With transition-state theory on rev-vdW-DF2//r2SCAN+rVV10, we obtain for the reaction Ru(PhEt)(Et-chd) → Ru(PhEt)* + Et-chd (Ru(PhEt)(Et-chd) = (1-ethyl-1,4-cyclohexadiene)(ethylbenzene)ruthenium) at a full inhibitor layer of (dimethylamino)trimethylsilane (bound by SiMe3(NMe2) + H* → SiC3H9* + C2H7N; 2.8 per nm²) on amorphous SiO2 surface with an OH density of 4.1 nm⁻² (supercell area 1.45 nm², p_gas = 10 Pa) (remark: not checked against measurements; a higher saddle may lie on the way; crowded by its periodic images; from a constrained structure, not a true saddle; one patch of a glass that a learned potential made; the constraint may raise the top; the slab has a lower form; the true top may be higher; with estimated vibrations) a log10 of the rate constant of the reaction from the adsorbed state in s⁻¹ (250 °C) of -26.9.
Calculations on MoCl5 adsorbed on OH-terminated monoclinic HfO2(-111) (2.3 terminal and 2.3 bridging OH nm⁻²) (supercell area 1.31 nm², p_gas = 10 Pa) with transition-state theory on HSE06-D3(BJ)//r2SCAN+rVV10 (remark: not checked against measurements; includes a rearrangement of the surface) yield a log10 of the equilibrium fractional coverage by the intact molecule, ignoring reactions (250 °C) of 0.0.
With r2SCAN+rVV10, we obtain for the reaction Si2Cl6 → Si2Cl5* + Cl* at a full inhibitor layer of aniline (bound by aniline → C6H6N* + ½ H2; 2.7 per nm²) on bare W(110) (1.48 nm² cell) (remark: not checked against measurements; the inhibitors move aside, over an unknown barrier) a reaction energy (from the separated reactants to the adsorbed products) of -1.02 eV.
With transition-state theory on r2SCAN+rVV10, we obtain for bis(cyclopentadienyl)cobalt adsorbed on bare TiN(100) slab (in-plane cell area 1.16 nm²) (remark: not checked against measurements) a Arrhenius activation energy of molecular desorption (250 °C) of 0.90 eV, a log10 of the prefactor of molecular desorption in s⁻¹ (250 °C) of 16.9, a log10 of the rate constant of molecular desorption in s⁻¹ (150 °C) of 6.2, a log10 of the rate constant of molecular desorption in s⁻¹ (250 °C) of 8.3, a log10 of the rate constant of molecular desorption in s⁻¹ (350 °C) of 9.7 and a log10 of the rate constant of molecular desorption in s⁻¹ (450 °C) of 10.6.
With r2SCAN+rVV10, we obtain for the reaction Rh(acac)3 → C15H20O6Rh* + H* (by C-H scission; Rh(acac)3 = tris(acetylacetonato)rhodium) on bare Ru(0001) (1.57 nm² cell) (remark: this method missed its lab check on barriers) a transition-state energy (relative to the separated reactants) of -3.44 eV.
With r2SCAN+rVV10, we obtain for the reaction CoCp(CO)2 → Co(C5H5)(CO)* + CO* (CoCp(CO)2 = dicarbonyl(cyclopentadienyl)cobalt) at a full inhibitor layer of acetylacetone (enol) (bound by Hacac → C5H7O2* + ½ H2; 2.7 per nm²), less one molecule per cell, on Cu (111), bare (in-plane cell area 1.48 nm²) (remark: an unconfirmed saddle; the inhibitors move aside, over an unknown barrier) a Bader charge of the reacting Cu atom at the transition state of 0.12 e, a Bader charge of the reacting Co atom at the transition state of 0.56 e and a Bader charge of the reacting C atom at the transition state of 0.65 e.